- monoclinic Ba₈TiW₁₆O₅₁(TeO₃)₇ [Cm, No. 8]: r2SCAN enthalpy of formation -2.35 eV per atom
- orthorhombic CaLaCu₄ [Immm, No. 71], (112) face: r2SCAN workfunction 2.93 eV
- orthorhombic FeCo₂B [Pnma, No. 62]: r2SCAN shear modulus G 112 GPa, modulus of elasticity 290 GPa
- orthorhombic Ge₃Se₄ [P2₁2₁2₁, No. 19], (100) face: r2SCAN+rVV10 surface energy per unit area 0.21 J m-2